Simulation summary

the study of adsorption in HSE06 (starting from r2SCAN's structures) predicts that the (11-20) surface plane of AlPt2Ti (space group P63/mmc) has a hybrid-DFT (HSE06) adsorption energy for *Cl of -1.91 eV.

the study of adsorption in HSE06 (starting from r2SCAN's structures) predicts that the (0001) surface of Zn5Al9 (space group R-3m) has a hybrid-DFT (HSE06) adsorption energy for *Cl of -0.72 eV.